We ran DD-r²SCANH on monoclinic ordered SrMg₀.₅Zn₀.₅PF (P2₁/m, no. 11) (2 + 2 superlattice) and found that its onset energy of strong light absorption (abs. coeff. 10/μm) is 3.866 eV, its optical reflectivity at a wavelength of 589 nm is 18.50 %, its n at 589 nm is 2.509, its imaginary refractive index (589 nm) is 0.000, its n at 193 nm is 1.982 and its imaginary refractive index (193 nm) is 2.654.
When trigonal K₆OSeS (P3m1, no. 156) (1 + 1 superlattice) is calculated with mBJ, the onset energy of strong light absorption (abs. coeff. 10/μm) is 5.276 eV, the optical reflectivity at a wavelength of 589 nm is 7.126 %, the n at 589 nm is 1.728, the imaginary refractive index (589 nm) is 0.000, the n at 193 nm is 2.539 and the imaginary refractive index (193 nm) is 0.970.
When wurtzite-derived Mg₂PN₃ is calculated with RS-DDH, the onset energy of strong light absorption (abs. coeff. 10/μm) is 6.992 eV, the optical reflectivity at a wavelength of 589 nm is 9.871 %, the n at 589 nm is 1.916, the imaginary refractive index (589 nm) is 0.000, the n at 193 nm is 2.327 and the imaginary refractive index (193 nm) is 0.002.
When monoclinic ordered Cs₀.₅Rb₀.₅CN (Pm, no. 6) (1 + 1 superlattice) is calculated with DFT (r2SCAN), the onset energy of strong light absorption (abs. coeff. 10/μm) is 6.333 eV, the optical reflectivity at a wavelength of 589 nm is 5.770 %, the n at 589 nm is 1.632, the imaginary refractive index (589 nm) is 0.000, the n at 193 nm is 2.144 and the imaginary refractive index (193 nm) is 0.218.
When CaZnP (C2/m) is calculated with hybrid DFT (HSE06), the onset energy of strong light absorption (abs. coeff. 10/μm) is 2.424 eV, the optical reflectivity at a wavelength of 589 nm is 33.02 %, the n at 589 nm is 3.696, the imaginary refractive index (589 nm) is 0.137, the n at 193 nm is 1.231 and the imaginary refractive index (193 nm) is 2.104.
We ran HSEsol on SiGe (P21) (4 + 4 superlattice) and found that its onset energy of strong light absorption (abs. coeff. 10/μm) is 1.754 eV, its optical reflectivity at a wavelength of 589 nm is 53.22 %, its n at 589 nm is 6.149, its imaginary refractive index (589 nm) is 1.211, its n at 193 nm is 0.967 and its imaginary refractive index (193 nm) is 2.805.
When tetragonal CuHg₂BS₄ (I-4, no. 82) is calculated with hybrid DFT (HSE06), the onset energy of strong light absorption (abs. coeff. 10/μm) is 2.320 eV, the optical reflectivity at a wavelength of 589 nm is 27.94 %, the n at 589 nm is 3.199, the imaginary refractive index (589 nm) is 0.356, the n at 193 nm is 2.363 and the imaginary refractive index (193 nm) is 1.542.
When tetragonal tin selenide SnSe₂ (I-42d, no. 122) is calculated with r²SCAN+D3(BJ), the onset energy of strong light absorption (abs. coeff. 10/μm) is 2.272 eV, the optical reflectivity at a wavelength of 589 nm is 28.47 %, the n at 589 nm is 3.275, the imaginary refractive index (589 nm) is 0.197, the n at 193 nm is 1.875 and the imaginary refractive index (193 nm) is 1.844. Experiment gives SnSe2 (P-3m1) a refractive index of 2.88 (along c).
When monoclinic PbSeS (P2/m, no. 10) (1 + 1 superlattice) is calculated with r²SCANh, the onset energy of strong light absorption (abs. coeff. 10/μm) is 1.617 eV, the optical reflectivity at a wavelength of 589 nm is 27.37 %, the n at 589 nm is 3.015, the imaginary refractive index (589 nm) is 0.695, the n at 193 nm is 1.594 and the imaginary refractive index (193 nm) is 1.901.
We ran rev-vdW-DF2 on monoclinic gold oxide AuO (C2/m, no. 12) and found that its onset energy of strong light absorption (abs. coeff. 10/μm) is 0.566 eV, its optical reflectivity at a wavelength of 589 nm is 36.88 %, its n at 589 nm is 2.552, its imaginary refractive index (589 nm) is 1.886, its n at 193 nm is 1.813 and its imaginary refractive index (193 nm) is 1.400.
When orthorhombic ordered Mg₀.₇₅Zn₀.₂₅Se₀.₅S₀.₅ (Cmm2, no. 35) (1 + 1 superlattice) is calculated with hybrid DFT (HSE06), the onset energy of strong light absorption (abs. coeff. 10/μm) is 4.630 eV, the optical reflectivity at a wavelength of 589 nm is 13.38 %, the n at 589 nm is 2.154, the imaginary refractive index (589 nm) is 0.000, the n at 193 nm is 2.890 and the imaginary refractive index (193 nm) is 1.281.
We ran HLE17 on La4Se3S3 (Pm) (1 + 1 superlattice) and found that its onset energy of strong light absorption (abs. coeff. 10/μm) is 1.613 eV, its optical reflectivity at a wavelength of 589 nm is 27.94 %, its n at 589 nm is 2.865, its imaginary refractive index (589 nm) is 0.982, its n at 193 nm is 2.256 and its imaginary refractive index (193 nm) is 1.787.
We ran hybrid DFT (HSE06) on NaScS2 (P3m1) and found that its onset energy of strong light absorption (abs. coeff. 10/μm) is 3.700 eV, its optical reflectivity at a wavelength of 589 nm is 17.75 %, its n at 589 nm is 2.456, its imaginary refractive index (589 nm) is 0.000, its n at 193 nm is 2.046 and its imaginary refractive index (193 nm) is 1.701.
We ran hybrid DFT (HSE06) on orthorhombic lead sulfide PbS₂ (Pnnm, no. 58) and found that its onset energy of strong light absorption (abs. coeff. 10/μm) is 1.935 eV, its optical reflectivity at a wavelength of 589 nm is 28.30 %, its n at 589 nm is 3.097, its imaginary refractive index (589 nm) is 0.701, its n at 193 nm is 1.877 and its imaginary refractive index (193 nm) is 1.534.
When LiBSe2 (I-42d) is calculated with DFT (r2SCAN), the onset energy of strong light absorption (abs. coeff. 10/μm) is 4.171 eV, the optical reflectivity at a wavelength of 589 nm is 19.86 %, the n at 589 nm is 2.608, the imaginary refractive index (589 nm) is 0.000, the n at 193 nm is 2.559 and the imaginary refractive index (193 nm) is 2.478.
We ran DFT (r2SCAN) on K2ScInO4 (P-3m1) (1 + 1 superlattice) and found that its onset energy of strong light absorption (abs. coeff. 10/μm) is 4.885 eV, its optical reflectivity at a wavelength of 589 nm is 10.51 %, its n at 589 nm is 1.960, its imaginary refractive index (589 nm) is 0.000, its n at 193 nm is 2.057 and its imaginary refractive index (193 nm) is 0.527.